antipolar orthorhombic Pbca ZrO<sub>2</sub> with a cerium cation fraction of 12.5%, clamped to the polar phase's (111) plane at +2% biaxial strain, in its own lowest orientation, one quasi-random Zr28Ce4O64 cell; r²SCAN+rVV10; mean Ce charge state from Bader partitioning, positive for electron loss: 2.41 e; mean Zr charge state from Bader partitioning, positive for electron loss: 2.69 e; mean O charge state from Bader partitioning, positive for electron loss: -1.33 e
polar orthorhombic (Pca21) HfO2 with Ce on 12.5% of the cation sites, clamped to the polar phase's (111) plane at -2% biaxial strain, in its own lowest orientation, one quasi-random Hf28Ce4O64 cell; r²SCAN+rVV10; mean Ce charge state from Bader partitioning, positive for electron loss: 2.41 e; mean Hf charge state from Bader partitioning, positive for electron loss: 2.73 e; mean O charge state from Bader partitioning, positive for electron loss: -1.34 e